[VO(HPO4)(H2O)4] in aqueous solution (distorted octahedral, doublet, ligand bound by 1 phosphoryl O, protonated at phosphoryl O; ligand, in any protonation state: phosphate) was studied in B3LYP-D4/C-PCM with no outer waters, where its vanadium–phosphoryl O bond length equals 1.923 Å, its r(V-oxo) equals 1.588 Å, its r_min(V–O_water) equals 2.042 Å and its largest V–Ow bond distance equals 2.276 Å.